Computed values

tetragonal BaBi2Mn2O (P4/mmm)
functional: r²SCAN
mean density of states in a window of roughly ±0.4 eV centred on EF: 0.445 states/eV per atom
frequency of the highest optical mode at Γ in the computed cell: 411.7 cm^-1
maximum site-projected spin moment: 3.968 μB

B1 cadmium(II) sulfide
functional: SCAN0
calculated minimum direct energy gap: 3.768 eV
experiment: CdS (wurtzite, P63mc): band gap = 2.42 eV (at Γ)

tetragonal AgAl7Ca2 (P4mm)
functional: HSE06
mean density of states in a window of roughly ±0.2 eV centred on EF: 0.178 states/eV per atom

tetragonal CuHg2InSe4 (I-42m), keeping the CuHg2GaSe4 lattice
functional: PET-OMat-S (machine-learned potential)
lowest zone-center optical phonon frequency (negative if imaginary): 25.64 cm^-1

trigonal As2F2O6Zr (P-3m1)
functional: GAM
electron effective mass: 0.65 mₑ

trigonal As2F2O6Ti (P-3)
functional: SCAN0
calculated minimum direct energy gap: 5.870 eV

orthorhombic FeMg3Mn2Pt6 (Cmmm)
functional: LDA
remark: not the ground state
magnetization M: 1.01 μB per atom

rhombohedral nickel(III) fluoride (R-3c)
functional: LDA
magnetization M: 0.25 μB per atom

monoclinic SSe3Si2 (P21)
functional: LDA
electron effective mass: 0.54 mₑ

tetragonal Pb2Ru (I4/mcm), under 3 GPa
functional: r2SCAN+SOC
atomic volume: 21.1 Å³/atom

tetragonal AgAu2In2Sn (P-4m2), under biaxial strain of -2.25% in the (001) plane, other dimensions fixed
functional: HSE12s
lowest zone-center optical phonon frequency (negative if imaginary): 41.99 cm^-1

trigonal Ag2BaMgO8V2 (P-3)
functional: mBJ
calculated bandgap energy: 3.21 eV